Simulation summary

[r²SCAN] SrLaPt2 in P4/mmm, No. 123: CIE L* = 75, a* = 0.00, b* = 2, CIELAB chroma C* = 2
[r²SCAN+rVV10] VSeS in R-3m: μ_0M_s = 0.21 T, spin polarization at the Fermi level = 79 %
[r²SCAN] Ba2Rh4Sn3Sb in P-4m2, No. 115: barium 5p occupation number per atom = 6.0, normalized first moment of the occupied Ba 5p projected density of states about EF = -13.32 eV, rhodium 4d occupation number per atom = 8.6, normalized first moment of the occupied Rh 4d projected density of states about EF = -2.25 eV, tin 5s occupation number per atom = 1.5, normalized first moment of the occupied Sn 5s projected density of states about EF = -7.65 eV
[r²SCAN] magnesium cobalt sulfide in Fd-3m, No. 227: first-order pressure coefficient of the electronic gap = -10.6 meV/GPa, theoretical volume deformation potential of the band gap aV = 1.14 eV, theoretical rate of change of the minimum vertical gap with the natural logarithm of volume = 0.68 eV, bulk modulus = 107 GPa
[r²SCAN+rVV10] SrSnSe2 in Cm: mean Bader effective charge QB of Sr = 1.51 e, mean Bader effective charge QB of Sn = 0.86 e, mean Bader effective charge QB of Se = -1.19 e
[r²SCAN] Sr3AlGe2 in Pnma, No. 62: mean atoms-in-molecules (AIM) basin volume for Sr = 22.8 Å3, mean atoms-in-molecules (AIM) basin volume for Al = 21.9 Å3, mean atoms-in-molecules (AIM) basin volume for Ge = 46.1 Å3
[r²SCAN] silver fluoride in P63/mmc, No. 194: in-plane (ab) hole effective mass = 11 m_0, hole effective mass along [001] = 1.2 m_0
[r²SCAN] Tl3(B12H12)Cl in R-3m, No. 166: electronic band gap at the r2SCAN level without SOC = 4.40 eV
[r²SCAN] PrNb3O9 in P21/c: mean atoms-in-molecules (AIM) basin volume for Pr = 16.8 Å3, mean atoms-in-molecules (AIM) basin volume for Nb = 9.2 Å3, mean atoms-in-molecules (AIM) basin volume for O = 13.9 Å3
[r²SCAN] Co5Pt6Cu in Cmmm, No. 65: magnetic moment per atom = 1.05 Bohr magnetons per atom
[r²SCAN] Eu2Zn2P3 in C2/m, No. 12 (remark: metallic, and in good metals electrons carry most of the heat): Pugh ratio (K/G) = 1.45, longitudinal acoustic velocity = 4.59 km/s, transverse elastic wave velocity vt = 2.75 km/s, vm = 3.04 km/s, ΘD = 330 K, κL,min = 0.74 W/mK
[r²SCAN+U+rVV10 shifted to the HSE06 gap] KCuCoBr5 in C2/c, No. 15: theoretical absorption threshold measured from the band-gap energy = 0.01 eV, threshold energy for direct absorption of 10 per micrometer = 1.96 eV, optical absorption coefficient for vertical transitions at a wavelength of 589 nm = 14 per μm, η_max of an ideal 0.5 μm thick solar cell (direct transitions only) = 23.9 %
[r²SCAN] La2Cu5Si3 in Ibam: lanthanum 5d occupation number per atom = 2.4, normalized first moment of the occupied La 5d projected density of states about EF = -2.55 eV, lanthanum 4f occupation number per atom = 0.2, normalized first moment of the occupied La 4f projected density of states about EF = -1.99 eV, copper 3d occupation number per atom = 9.7, normalized first moment of the occupied Cu 3d projected density of states about EF = -3.28 eV
[HSE06] V4CSe5 in C2/m, No. 12: theoretical bandgap = 0.10 eV
[r²SCAN+U] Rb3Na2UF9 in P-3m1, No. 164: magnetic moment per atom = 0.13 Bohr magnetons per atom
[r²SCAN] Y6AuSe3S2 in C2/m, No. 12: yttrium 4d occupation number per atom = 2.2, gold 5d occupation number per atom = 9.4, normalized first moment of the occupied Au 5d projected density of states about EF = -5.47 eV, selenium 4p occupation number per atom = 4.6, normalized first moment of the occupied Se 4p projected density of states about EF = -4.88 eV, sulfur 3p occupation number per atom = 4.7